Computed values

According to LAK on r²SCAN geometries, an O atom (bonded to 3 Ga; 2.93 Å from the defect) at an O vacancy with one H 2.1 Å away (charge -1; as H on metal; the missing O was bonded to 3 Ga; the metals nearest to the vacant site are Ga at 1.5 Å, Ga at 1.6 Å, Ga at 2.1 Å, Ga at 3.2 Å and Zn at 3.3 Å) in amorphous gallium zinc oxide with an atomic Ga:Zn ratio of 5:1 (remark: such values missed their lab check; a learned potential made the glass; metals trap two of the electrons) has an electric quadrupole coupling constant C_Q of the O-17 nucleus of 5.84 MHz.